With r2SCAN, we obtain for Sr₃P₄O₁₃ in P1̄ a vibrational free energy (50 K) of 89 meV/atom, a vibrational free energy (100 K) of 87 meV/atom, a vibrational free energy (200 K) of 77 meV/atom, a vibrational free energy (298 K) of 61 meV/atom, a vibrational free energy (600 K) of -20 meV/atom and a vibrational free energy (1000 K) of -179 meV/atom. With r2SCAN+U, we obtain for BiMn₃(BO₃)₄ in C2 a vibrational free energy (50 K) of 97 meV/atom, a vibrational free energy (100 K) of 95 meV/atom, a vibrational free energy (200 K) of 88 meV/atom, a vibrational free energy (298 K) of 75 meV/atom, a vibrational free energy (600 K) of 5 meV/atom and a vibrational free energy (1000 K) of -139 meV/atom.